Relaxed structures from a DFT study of interstitial O near the interface of Hf0.5Zr0.5O2/SiO2 on Si(001)

They can include metastable forms and reference structures, such as a clean host or a free molecule. Learned potentials proposed many of the starting structures, and made any amorphous part.

A periodic cell (H4Hf17O131Si122Zr16), relaxed in r2SCAN:
290
Lattice="10.8885 0 0 0 10.8885 0 1.0861 -0.355 38.0228" pbc="T T T"
O 2.896 2.749 0.18
O 8.345 8.148 0.187
Si 9.493 9.304 0.246
Si 4.057 3.893 0.313
Si 1.995 7.045 0.367
Si 4.107 9.379 0.401
Si 1.639 1.748 0.466
Si 7.231 7.002 0.505
Si 7.521 1.826 0.622
Si 9.214 3.586 0.648
Si 0.259 8.173 1.543
Si 2.862 0.053 1.628
Si 8.511 0.036 1.726
Si 5.694 2.821 1.692
Si 3.034 5.487 1.736
Si 5.649 8.214 1.742
Si 8.337 5.411 1.809
Si 0.134 2.774 1.893
Si 4.295 1.393 2.992
Si 9.807 6.822 3.009
Si 1.55 9.546 3.01
Si 1.583 4.179 3.098
Si 4.358 6.826 3.135
Si 7.053 9.59 3.051
Si 9.805 1.305 3.218
Si 6.953 4.139 3.183
Si 5.654 0.045 4.397
Si 2.948 2.752 4.394
Si 2.931 8.208 4.399
Si 8.419 8.185 4.38
Si 0.278 -0.041 4.512
Si 8.37 2.727 4.457
Si 0.232 5.514 4.457
Si 5.659 5.494 4.55
Si 1.624 1.388 5.805
Si 7.001 1.382 5.797
Si 4.27 4.097 5.816
Si 9.752 4.112 5.791
Si 1.588 6.865 5.799
Si 7.073 6.858 5.821
Si 9.751 9.512 5.811
Si 4.304 9.562 5.776
Si 8.38 0.013 7.129
Si 0.231 2.745 7.148
Si 2.927 5.486 7.149
Si 2.969 0.034 7.176
Si 5.654 2.746 7.154
Si 8.407 5.467 7.178
Si 0.221 8.174 7.18
Si 5.677 8.21 7.154
Si 4.33 1.396 8.54
Si 9.733 1.377 8.492
Si 1.578 4.131 8.509
Si 7.015 4.098 8.514
Si 4.31 6.824 8.507
Si 1.585 9.544 8.515
Si 7.043 9.565 8.521
Si 9.759 6.822 8.554
Si 11.071 -0.006 9.847
Si 5.708 0.041 9.886
Si 8.361 2.721 9.868
Si 2.969 2.798 9.854
Si 5.662 5.46 9.879
Si 11.11 5.456 9.902
Si 2.963 8.193 9.872
Si 8.381 8.192 9.894
Si 1.575 1.394 11.093
Si 9.696 4.096 11.215
Si 1.597 6.833 11.235
Si 7.003 6.83 11.24
Si 4.365 9.55 11.213
Si 7.04 1.373 11.306
Si 4.331 4.118 11.291
Si 9.719 9.551 11.286
Si 2.978 0.096 12.421
Si 11.072 2.667 12.454
Si 2.975 5.526 12.622
Si 8.35 5.472 12.594
Si 5.691 8.196 12.646
Si 11.12 8.185 12.598
Si 8.341 -0.026 12.716
Si 5.69 2.741 12.678
Si 1.541 4.051 13.731
Si 1.679 9.619 13.767
Si 4.292 1.32 13.951
Si 9.796 1.336 13.951
Si 9.743 6.825 13.952
Si 7.023 4.134 14.051
Si 4.263 6.932 14.061
Si 7.009 9.495 14.174
Si 2.635 2.523 15.083
Si 10.95 5.194 15.094
Si 0.568 0.193 15.188
Si 8.738 2.981 15.21
Si 3.287 8.78 15.242
Si 5.854 5.779 15.329
Si 5.102 10.409 15.265
Si 8.245 7.857 15.474
O 1.578 1.399 15.633
O 9.859 4.093 15.704
O 7.064 6.776 15.791
H 0.858 5.823 16.171
O 3.072 3.334 16.422
O 8.179 2.206 16.538
O 11.209 10.254 16.588
H 5.377 -0.045 16.666
O 5.096 5.431 16.732
O 2.494 8.646 16.705
O 8.917 8.121 16.959
Si 1.292 9.361 17.555
O 6.483 3.597 17.904
Si 7.855 2.746 18.029
Si 2.592 3.386 17.966
O 10.029 5.924 17.975
O 1.066 3.982 18.073
Si 5.301 4.675 18.136
Si 9.787 7.514 18.197
O 11.227 8.25 18.245
O 9.226 3.488 18.526
O 2.671 1.904 18.582
Si 10.505 4.513 18.637
O 3.822 4.217 18.653
O 1.982 10.258 18.713
O 7.426 1.542 18.992
O 5.913 5.612 19.308
Si 2.074 0.761 19.54
O 8.993 7.734 19.625
O 0.57 1.262 19.913
O 6.644 10.101 19.974
O 10.745 4.784 20.207
Si 7.521 0.566 20.261
O 9.117 0.256 20.416
Si 6.37 5.226 20.815
O 2.945 0.592 20.885
Si 10.37 1.025 21.058
O 7.825 4.585 21.066
Si 9.206 8.011 21.214
Hf 5.999 8.827 21.31
O 5.3 4.167 21.46
O 6.361 6.695 21.524
O 10.403 8.962 21.527
O 7.091 1.222 21.664
O 3.274 5.754 21.684
Zr 9.722 4.475 21.809
O 10.014 2.415 21.885
O 4.149 8.244 21.916
O 7.868 8.61 22.032
O 9.346 6.622 22.1
O 2.856 3.148 22.182
Si 3.905 4.362 22.221
O 1.554 7.674 22.166
O 10.987 0.276 22.362
Si 3.025 7.177 22.391
O 5.404 10.294 22.579
Hf 3.154 1.047 22.797
O 11.297 4.797 23.147
Zr 0.685 9.222 23.124
O 2.569 9.973 23.284
Zr 7.588 6.657 23.357
Hf 6.58 0.871 23.553
O 4.898 1.966 23.581
O 1.582 1.814 23.742
O 3.847 4.585 23.882
O 8.855 4.88 23.946
O 6.463 5.026 23.85
Hf 10.423 1.533 23.966
O 8.409 1.981 24.028
O 3.346 7.181 24.06
O 5.88 7.622 24.088
Zr 4.437 9.197 24.13
Hf 1.844 3.826 24.178
Zr 10.43 6.026 24.747
O 11.473 7.827 24.69
O 8.72 7.477 24.837
O 10.635 10.637 24.805
O 6.255 10.165 24.898
Hf 5.037 5.936 25.022
O 3.719 0.337 25.067
Zr 7.512 3.628 25.062
O 10.973 3.074 25.278
O 1.388 5.463 25.465
O 6.566 1.698 25.559
Zr 4.529 2.24 25.754
O 2.673 3.023 25.929
O 5.583 4.042 25.972
Hf 2.152 7.3 26.032
O 3.705 8.754 26.024
O 6.709 6.279 26.371
O 3.759 6.031 26.547
O 9.78 5.971 26.631
O 8.603 9.76 26.609
Zr 6.794 -0.239 26.795
Hf 8.284 7.604 26.837
O 1.286 9.111 26.889
Hf 10.523 10.414 26.864
Zr 3.042 10.465 26.922
O 1.46 0.785 26.974
O 7.989 3.743 26.973
O 9.919 1.457 27.128
Hf 0.885 2.705 27.159
O 4.682 0.913 27.376
O 6.434 8.819 27.585
Zr 6.486 4.956 27.978
O 1.813 6.772 28.031
O 9.998 7.931 28.032
O 7.232 1.163 28.227
O 10.369 3.913 28.311
Hf 8.833 2.508 28.435
O 2.2 3.62 28.412
O 4.871 3.676 28.486
Zr 3.344 5.363 28.521
O 8.06 6.19 28.611
Hf 10.006 5.902 28.739
O 2.966 9.542 28.818
O 5.171 6.418 28.914
O 10.717 10.291 28.918
Zr 0.919 8.505 28.986
Zr 5.525 1.837 29.287
O 7.277 3.509 29.476
Hf 5.684 8.408 29.458
O 11.603 1.814 29.636
O 5.349 10.544 29.709
O 3.631 1.488 29.965
O 11.108 6.941 30.177
Hf 2.21 2.91 30.349
O 7.403 8.442 30.278
O 9.046 1.798 30.384
O 2.768 5.084 30.376
Hf 3.465 10.319 30.602
Zr 10.88 0.31 30.812
O 1.384 9.431 30.865
O 9.375 4.676 30.992
O 4.445 8.574 31.052
O 5.832 2.626 31.345
O 9.814 9.09 31.253
Zr 7.975 3.093 31.429
Si 8.267 8.772 31.586
O 1.941 0.943 31.771
O 0.972 3.818 31.785
O 3.463 3.425 32.128
Hf 11.337 7.928 32.133
Si 10.49 4.593 32.162
O 6.01 5.847 32.283
O 2.37 7.296 32.346
O 7.686 10.069 32.348
Zr 2.505 5.267 32.478
O 8.234 7.399 32.485
O 9.993 0.513 32.611
Si 4.813 2.709 32.627
O 4.597 6.118 32.583
O 11.077 5.976 32.734
O 3.211 9.935 32.834
O 7.718 1.781 32.859
O 4.285 1.226 33.041
Si 8.466 0.377 33.133
Si 2.787 0.573 33.131
Hf 4.098 8.117 33.18
O 9.753 3.667 33.3
Si 6.948 6.822 33.32
O 6.006 8.03 33.746
O 5.406 3.455 33.948
O 11.071 8.757 33.924
O 1.977 0.811 34.472
O 2.421 5.233 34.458
O 7.54 5.847 34.465
O 8.246 0.121 34.726
Si 10.039 3.469 34.934
O 3.37 7.623 34.948
O 11.552 2.898 35.239
O 9.294 7.541 35.395
Si 10.774 8.221 35.42
O 3.502 2.62 35.471
O 8.823 2.563 35.461
Si 5.121 2.911 35.476
O 9.804 4.944 35.546
Si 2.409 6.454 35.523
O 6.208 1.689 35.625
Si 2 1.986 35.593
Si 8.65 6.087 35.634
Si 7.801 1.317 35.721
O 11.812 7.042 35.769
O 5.446 3.898 36.739
O 10.859 9.291 36.672
O 1.913 1.278 37.047
O 2.804 5.884 36.998
O 7.893 6.026 37.067
O 8.105 0.826 37.218
H 5.833 9.598 37.212
H 10.817 3.633 37.352
O 4.115 7.879 37.953

A periodic cell (H4Hf17O131Si122Zr16), relaxed in r2SCAN:
290
Lattice="10.8885 0 0 0 10.8885 0 1.0861 -0.355 38.0228" pbc="T T T"
O 2.852 2.717 0.165
O 8.317 8.106 0.21
Si 4.03 3.845 0.306
Si 9.453 9.27 0.264
Si 1.596 1.713 0.445
Si 2.008 7.05 0.389
Si 4.112 9.385 0.433
Si 7.21 6.955 0.514
Si 7.509 1.797 0.597
Si 9.182 3.577 0.622
Si 0.242 8.152 1.545
Si 2.836 0.043 1.638
Si 8.487 0.016 1.731
Si 5.674 2.782 1.677
Si 3.029 5.461 1.732
Si 8.316 5.38 1.823
Si 5.64 8.186 1.753
Si 0.104 2.76 1.867
Si 4.276 1.375 2.997
Si 9.792 6.797 3.011
Si 1.53 9.525 3.013
Si 1.562 4.155 3.083
Si 4.345 6.8 3.14
Si 7.037 9.568 3.059
Si 9.787 1.292 3.21
Si 6.928 4.103 3.181
Si 5.634 0.022 4.399
Si 2.93 2.737 4.391
Si 2.914 8.185 4.399
Si 8.408 8.165 4.383
Si 8.351 2.702 4.457
Si 0.219 5.489 4.454
Si 0.261 10.835 4.508
Si 5.646 5.468 4.551
Si 1.609 1.371 5.804
Si 6.983 1.359 5.799
Si 4.252 4.08 5.817
Si 9.736 4.091 5.788
Si 1.572 6.843 5.798
Si 7.061 6.837 5.819
Si 4.286 9.54 5.777
Si 9.737 9.497 5.81
Si 8.365 -0.005 7.13
Si 0.216 2.728 7.147
Si 2.954 0.016 7.174
Si 5.638 2.728 7.152
Si 8.395 5.449 7.177
Si 2.912 5.47 7.152
Si 0.208 8.158 7.177
Si 5.664 8.19 7.153
Si 4.316 1.379 8.539
Si 9.719 1.36 8.492
Si 1.563 4.114 8.509
Si 7.001 4.082 8.512
Si 4.296 6.808 8.508
Si 1.571 9.528 8.513
Si 7.029 9.546 8.521
Si 9.746 6.807 8.552
Si 11.058 -0.022 9.845
Si 5.696 0.026 9.884
Si 8.348 2.707 9.867
Si 2.955 2.783 9.854
Si 5.65 5.445 9.877
Si 11.098 5.442 9.902
Si 2.951 8.179 9.871
Si 8.369 8.177 9.894
Si 1.561 1.379 11.092
Si 9.683 4.083 11.214
Si 1.585 6.821 11.234
Si 6.991 6.816 11.239
Si 4.353 9.537 11.211
Si 7.029 1.36 11.304
Si 4.319 4.104 11.289
Si 9.707 9.537 11.285
Si 2.967 0.085 12.419
Si 11.058 2.654 12.452
Si 2.965 5.514 12.619
Si 8.339 5.461 12.595
Si 5.681 8.185 12.643
Si 11.11 8.174 12.598
Si 8.331 -0.038 12.716
Si 5.68 2.729 12.677
Si 1.529 4.04 13.725
Si 1.668 9.609 13.767
Si 4.282 1.309 13.947
Si 9.783 1.325 13.954
Si 9.732 6.816 13.953
Si 7.012 4.123 14.052
Si 4.253 6.923 14.055
Si 7 9.483 14.172
Si 2.627 2.517 15.077
Si 10.942 5.184 15.09
Si 0.56 0.186 15.187
Si 8.728 2.973 15.214
Si 3.28 8.771 15.238
Si 5.845 5.775 15.324
Si 5.093 10.4 15.262
Si 8.237 7.849 15.477
O 1.57 1.395 15.63
O 9.851 4.084 15.703
O 7.058 6.766 15.792
H 0.855 5.814 16.162
O 3.066 3.337 16.411
O 8.168 2.207 16.548
O 11.207 10.251 16.589
H 5.367 -0.057 16.663
O 5.078 5.434 16.723
O 2.491 8.641 16.704
O 8.909 8.121 16.961
Si 1.291 9.358 17.555
O 6.489 3.627 17.906
Si 7.85 2.76 18.035
Si 2.588 3.388 17.956
O 10.021 5.925 17.961
O 1.064 3.985 18.065
Si 5.292 4.69 18.131
Si 9.785 7.514 18.197
O 11.227 8.246 18.241
O 9.228 3.49 18.53
O 2.665 1.902 18.563
O 3.817 4.216 18.647
Si 10.504 4.52 18.631
O 1.983 10.255 18.711
O 7.406 1.57 19.009
O 5.889 5.643 19.299
Si 2.072 0.765 19.527
O 9.007 7.732 19.632
O 0.569 1.262 19.902
O 6.623 10.127 19.982
O 10.747 4.804 20.196
Si 7.515 0.581 20.267
O 9.112 0.262 20.396
Si 6.364 5.263 20.8
O 2.951 0.612 20.871
Si 10.362 1.035 21.042
O 7.825 4.634 21.042
Si 9.226 8.026 21.219
Hf 5.997 8.858 21.331
O 5.317 4.195 21.464
O 6.349 6.724 21.522
O 10.426 8.977 21.525
O 7.109 1.231 21.681
O 3.294 5.791 21.716
Zr 9.713 4.479 21.79
O 10.002 2.429 21.855
O 4.149 8.277 21.935
O 7.879 8.623 22.017
O 9.378 6.641 22.117
O 2.895 3.18 22.186
Si 3.934 4.4 22.241
O 1.555 7.682 22.218
O 10.976 0.296 22.352
Si 3.038 7.21 22.431
O 5.417 10.319 22.612
Hf 3.184 1.068 22.776
O 11.306 4.791 23.102
Zr 0.706 9.277 23.127
Zr 7.579 6.667 23.344
O 2.598 10.01 23.288
Hf 6.612 0.89 23.577
O 4.92 1.973 23.602
O 1.606 1.824 23.697
O 3.872 4.614 23.901
O 8.866 4.908 23.929
O 6.467 5.045 23.891
Hf 10.442 1.562 23.959
O 8.432 2.016 24.034
O 3.359 7.226 24.1
O 5.883 7.642 24.107
Hf 1.856 3.842 24.154
Zr 4.45 9.232 24.18
Zr 10.468 6.116 24.616
O 11.491 7.928 24.716
O 10.676 -0.213 24.812
O 8.716 7.546 24.762
O 6.251 10.204 24.938
O 3.724 0.349 25.121
Zr 7.55 3.664 25.097
Hf 5.045 5.962 25.065
O 11.023 3.065 25.25
O 1.401 5.525 25.385
O 6.603 1.737 25.571
Zr 4.558 2.262 25.746
O 2.708 3.047 25.898
O 5.6 4.071 26.02
Hf 2.13 7.338 26.069
O 3.729 8.773 26.091
O 6.73 6.323 26.388
O 9.833 6.086 26.497
O 8.618 9.838 26.517
O 3.742 6.088 26.594
Zr 6.846 -0.167 26.826
Hf 8.329 7.664 26.772
Hf 10.537 10.425 26.86
O 1.489 0.781 26.971
O 8.019 3.772 27.007
O 1.344 9.156 26.951
Zr 3.071 10.495 26.972
Hf 0.958 2.724 27.144
O 9.956 1.473 27.169
O 4.751 0.958 27.398
O 6.559 8.859 27.636
O 10.039 8.095 27.909
O 10.475 3.982 28.03
Zr 6.587 5.006 28.008
O 1.681 6.732 28.054
O 7.33 1.222 28.255
O 2.309 3.687 28.372
Hf 8.968 2.592 28.521
O 8.22 6.204 28.537
O 4.941 3.754 28.563
Zr 3.373 5.422 28.558
Hf 10.206 5.976 28.557
O 5.225 6.452 28.93
O 2.839 9.667 28.972
O 10.634 10.383 28.976
Zr 0.865 8.611 29.071
Zr 5.617 1.926 29.258
O 11.681 1.958 29.505
O 7.336 3.516 29.529
Hf 5.78 8.384 29.464
O 5.425 10.518 29.72
O 3.705 1.521 29.936
O 10.981 7.094 30.154
Hf 2.311 2.963 30.31
O 10.123 4.537 30.331
O 9.197 1.899 30.443
O 2.774 5.119 30.422
O 7.377 8.191 30.465
Hf 3.628 10.395 30.617
Zr 10.86 0.513 30.734
O 4.456 8.525 31.014
O 0.943 9.421 31.011
O 5.829 2.424 31.344
O 9.083 5.012 31.336
Zr 7.828 3.167 31.581
O 1.95 0.905 31.699
O 1.096 3.637 31.886
Si 7.684 8.379 32.041
O 3.558 3.427 32.096
Si 10.587 4.482 32.051
Hf 11.141 7.881 32.209
O 6.893 4.833 32.258
O 2.389 7.237 32.321
O 9.156 7.872 32.329
O 9.826 0.069 32.418
O 7.404 9.92 32.44
Si 4.817 2.597 32.619
Zr 2.515 5.192 32.584
O 11.241 5.828 32.652
O 7.733 1.65 32.837
O 3.183 9.858 32.785
O 6.482 7.555 32.852
O 4.223 1.133 33.004
Si 8.356 0.187 33.081
Si 2.716 0.488 33.094
O 4.664 5.97 33.12
Hf 4.026 7.981 33.056
O 9.808 3.505 33.161
Si 6.311 5.928 33.248
O 5.408 3.297 33.966
O 11.19 8.694 34.025
O 1.895 0.767 34.42
O 2.372 5.229 34.54
O 7.155 5.836 34.639
O 8.233 -0.001 34.704
Si 9.984 3.398 34.822
O 3.356 7.658 34.915
O 11.503 2.865 35.215
O 9.615 4.885 35.34
O 9.239 7.451 35.341
O 3.469 2.52 35.447
O 8.792 2.467 35.361
Si 5.096 2.774 35.493
Si 10.727 8.142 35.459
O 6.186 1.551 35.638
Si 1.942 1.93 35.564
Si 8.478 6.039 35.574
Si 2.405 6.488 35.557
Si 7.798 1.215 35.681
O 11.789 6.995 35.88
O 5.432 3.795 36.721
O 10.768 9.245 36.687
O 1.868 1.228 37.023
O 2.872 5.908 37.004
O 7.887 5.962 37.086
O 8.138 0.779 37.188
H 5.845 9.605 37.245
H 10.742 3.661 37.317
O 4.114 7.897 37.978

A periodic cell (H4Hf17O131Si122Zr16), relaxed in r2SCAN:
290
Lattice="10.8885 0 0 0 10.8885 0 1.0861 -0.355 38.0228" pbc="T T T"
O 2.838 2.717 0.23
Si 4.016 3.84 0.24
O 8.334 8.135 0.249
Si 9.495 9.266 0.217
Si 2.011 7 0.289
Si 7.218 6.961 0.346
Si 4.109 9.373 0.342
Si 1.575 1.698 0.353
Si 7.532 1.8 0.495
Si 9.213 3.576 0.537
Si 0.263 8.114 1.536
Si 2.839 0.029 1.587
Si 5.686 2.767 1.637
Si 8.49 0.02 1.698
Si 3.025 5.446 1.722
Si 8.312 5.375 1.73
Si 5.649 8.172 1.675
Si 0.096 2.742 1.833
Si 4.278 1.36 2.94
Si 1.56 4.131 3.039
Si 9.78 6.771 2.952
Si 1.543 9.512 2.972
Si 7.038 9.549 2.992
Si 6.94 4.103 3.117
Si 4.355 6.803 3.085
Si 9.78 1.288 3.179
Si 5.639 0.008 4.364
Si 2.937 2.717 4.37
Si 8.351 2.706 4.439
Si 0.207 5.466 4.425
Si 8.407 8.15 4.351
Si 2.926 8.179 4.382
Si 5.651 5.457 4.512
Si 0.261 10.819 4.479
Si 6.983 1.348 5.766
Si 1.607 1.355 5.776
Si 4.26 4.07 5.783
Si 9.737 4.08 5.773
Si 1.571 6.824 5.76
Si 7.059 6.823 5.787
Si 4.296 9.534 5.752
Si 9.739 9.481 5.778
Si 8.366 -0.019 7.117
Si 0.219 2.712 7.141
Si 5.639 2.716 7.142
Si 2.913 5.454 7.136
Si 5.668 8.178 7.143
Si 2.956 0.005 7.165
Si 8.392 5.439 7.17
Si 0.208 8.142 7.163
Si 9.718 1.345 8.479
Si 4.313 1.369 8.529
Si 1.566 4.099 8.5
Si 7.002 4.068 8.502
Si 4.298 6.795 8.491
Si 9.745 6.796 8.541
Si 1.573 9.514 8.498
Si 7.031 9.532 8.511
Si 11.06 -0.036 9.848
Si 5.695 0.014 9.888
Si 8.351 2.692 9.873
Si 2.954 2.769 9.866
Si 5.649 5.432 9.881
Si 11.098 5.428 9.905
Si 2.953 8.167 9.871
Si 8.369 8.161 9.903
Si 1.558 1.363 11.101
Si 9.686 4.069 11.22
Si 1.589 6.808 11.232
Si 6.99 6.796 11.247
Si 4.354 9.521 11.212
Si 7.028 1.348 11.308
Si 4.319 4.094 11.298
Si 9.71 9.524 11.286
Si 2.965 0.068 12.444
Si 11.06 2.64 12.485
Si 8.334 5.433 12.624
Si 2.965 5.508 12.639
Si 11.113 8.155 12.61
Si 8.333 -0.05 12.727
Si 5.683 2.721 12.698
Si 5.68 8.17 12.662
Si 1.532 4.037 13.746
Si 1.667 9.586 13.782
Si 4.281 1.302 13.962
Si 9.776 1.307 13.974
Si 9.736 6.794 13.957
Si 7.009 4.099 14.092
Si 4.249 6.92 14.079
Si 7.005 9.469 14.178
Si 2.631 2.521 15.123
Si 10.942 5.171 15.131
Si 0.557 0.164 15.224
Si 8.719 2.931 15.29
Si 3.282 8.778 15.284
Si 5.111 10.403 15.281
Si 5.836 5.764 15.379
Si 8.259 7.837 15.501
O 1.565 1.384 15.598
O 9.848 4.061 15.687
O 7.069 6.758 15.762
H 0.858 5.812 16.189
O 3.056 3.317 16.452
O 8.188 2.156 16.609
O 11.222 10.243 16.613
H 5.405 -0.047 16.672
O 2.51 8.677 16.735
O 5.068 5.463 16.764
O 8.945 8.113 16.947
Si 1.306 9.377 17.629
O 6.492 3.629 17.805
Si 2.581 3.383 18.022
O 10.031 5.926 17.962
Si 7.838 2.762 18.104
O 1.061 3.997 18.067
Si 5.315 4.684 18.178
Si 9.796 7.511 18.233
O 11.248 8.231 18.238
O 9.228 3.508 18.516
O 2.65 1.9 18.615
O 3.831 4.214 18.66
Si 10.506 4.529 18.689
O 1.985 10.285 18.757
O 7.336 1.641 19.113
O 5.961 5.6 19.319
Si 2.075 0.781 19.642
O 8.993 7.783 19.613
O 11.45 1.271 19.965
O 6.605 10.174 20.068
O 10.766 4.82 20.227
O 9.087 0.361 20.431
Si 7.477 0.634 20.391
Si 6.408 5.271 20.865
O 2.955 0.625 20.961
Si 10.348 1.083 21.122
O 7.859 4.608 21.068
Si 9.231 8.081 21.218
Hf 5.993 8.886 21.435
O 5.297 4.233 21.467
O 6.414 6.765 21.502
O 10.453 9.021 21.457
O 3.276 5.819 21.681
O 7.082 1.251 21.807
O 4.123 8.3 21.771
O 10.031 2.491 21.919
Zr 9.756 4.545 21.89
O 9.363 6.68 22.063
O 7.925 8.682 22.06
O 2.873 3.203 22.222
Si 3.905 4.434 22.245
O 1.551 7.728 22.172
O 10.929 0.315 22.421
Si 3.037 7.261 22.371
O 5.425 10.324 22.739
Hf 3.168 1.115 22.917
Zr 0.676 9.255 23.145
O 11.331 4.888 23.188
O 2.555 10.006 23.333
Zr 7.644 6.761 23.38
O 4.897 2.011 23.638
Hf 6.565 0.904 23.74
O 1.553 1.879 23.766
O 6.484 5.142 23.774
O 3.84 4.7 23.887
O 8.883 4.951 23.932
O 3.379 7.3 24.044
O 5.909 7.753 24.033
Hf 10.409 1.582 24.054
O 8.413 2.034 24.064
Hf 1.864 3.879 24.228
Zr 4.419 9.302 24.263
O 11.483 7.837 24.702
O 10.565 10.643 24.813
Zr 10.432 6.03 24.869
O 8.783 7.529 24.858
Zr 7.5 3.7 25.023
Hf 5.061 6.034 24.976
O 3.652 0.427 25.102
O 6.141 10.234 25.189
O 10.968 3.18 25.3
O 6.538 1.855 25.584
O 1.411 5.516 25.561
O 2.685 3.075 25.938
O 5.592 4.159 25.873
Zr 4.565 2.312 25.978
Hf 2.149 7.379 26.06
O 3.684 8.821 26.119
O 6.758 6.275 26.3
O 3.807 6.13 26.532
O 9.708 5.983 26.721
O 8.508 9.752 26.72
O 1.383 0.844 26.874
O 8.027 3.781 26.927
Hf 8.285 7.62 26.871
O 1.203 9.16 26.911
Hf 10.414 10.478 26.865
Zr 2.928 10.53 26.953
O 9.9 1.532 27.081
Hf 0.882 2.771 27.213
Zr 6.602 10.455 27.193
O 4.675 0.793 27.41
Zr 6.46 4.827 27.829
O 6.488 8.524 27.781
O 4.928 3.368 28.103
O 1.902 6.913 28.081
O 9.957 7.903 28.121
O 7.316 1.18 28.184
O 10.37 3.984 28.318
O 2.264 3.716 28.377
Hf 8.861 2.533 28.474
Zr 3.281 5.458 28.473
O 7.88 6.284 28.724
Hf 9.879 5.903 28.909
O 2.799 9.7 28.908
O 10.599 10.369 28.907
O 5.221 6.075 28.951
Zr 11.696 8.556 29.041
Zr 5.644 1.848 29.293
O 0.871 1.884 29.384
O 7.243 3.508 29.445
O 5.624 10.611 29.494
Hf 6.274 7.722 29.668
O 3.75 1.446 30.022
O 7.909 8.829 30.09
O 11.108 6.933 30.191
Hf 2.326 2.904 30.303
O 9.226 1.907 30.35
O 2.963 5.038 30.371
Hf 3.929 10.217 30.402
Zr 10.856 0.523 30.669
O 4.758 8.429 30.842
O 9.48 4.778 30.862
O 11.77 9.429 30.933
O 5.83 2.492 31.318
Zr 7.856 3.32 31.535
O 1.038 3.816 31.631
O 7.032 7.183 31.64
O 1.81 1.075 31.74
Si 7.999 8.564 31.678
Si 10.585 4.603 32.033
O 3.486 3.378 32.138
O 2.453 7.28 32.199
Hf 11.323 7.917 32.21
O 6.912 4.819 32.268
O 9.373 8.076 32.28
O 9.844 0.151 32.389
Zr 2.651 5.295 32.437
O 7.449 9.914 32.409
O 3.268 9.914 32.506
Si 4.822 2.63 32.586
O 11.216 5.894 32.75
O 4.695 6.017 32.73
O 7.749 1.73 32.792
Si 2.76 0.515 32.936
Si 8.355 0.249 32.995
O 4.263 1.171 33.032
Si 6.413 6.276 33.003
O 9.806 3.623 33.14
Hf 4.143 8.046 33.124
O 5.966 7.777 33.713
O 5.391 3.351 33.943
O 11.422 8.731 34.057
O 7.475 5.923 34.314
O 2.018 0.683 34.368
O 2.429 5.178 34.46
O 8.254 0.066 34.641
Si 10.028 3.451 34.768
O 3.325 7.632 34.921
O 11.525 2.811 35.15
O 9.387 7.527 35.345
Si 1.972 1.878 35.45
O 8.828 2.545 35.37
Si 5.096 2.8 35.422
O 9.756 4.921 35.395
Si 8.611 6.108 35.395
Si 10.885 8.15 35.428
O 3.484 2.508 35.499
Si 2.431 6.413 35.473
Si 7.824 1.282 35.583
O 6.214 1.617 35.646
O 11.855 6.961 35.955
O 5.41 3.814 36.704
O 10.896 9.256 36.698
O 7.916 6.038 36.92
O 1.859 1.209 36.966
O 2.916 5.814 36.958
O 8.158 0.795 37.115
H 5.825 9.593 37.154
H 10.848 3.656 37.265
O 4.101 7.875 37.972
